First-principles data

We ran a mean-field microkinetic model on RPBE//rev-vdW-DF2 (worse than guessing on published processes) on Ru thermal ALD on Ru(0001) with Ru(TMM)(CO)₃ as the precursor and CH₃CH₂OH as the co-reactant (doses: 10 Pa for 2 s then 100 Pa for 10 s, with 5 s purges, tmm: trimethylenemethane) (remark: this model missed its lab check; the model has no sink for the precursor's carbon, so any that stays limits growth; no growth of Ru, with solid C favoured; that may be false, as this functional puts deposition too far uphill) and found that its net growth per cycle (GPC) of Ru at 100 °C is 0.00 atoms/nm², its net growth per cycle (GPC) of Ru at 200 °C is 0.00 atoms/nm², its net growth per cycle (GPC) of Ru at 300 °C is 0.00 atoms/nm² and its net growth per cycle (GPC) of Ru at 400 °C is 0.00 atoms/nm².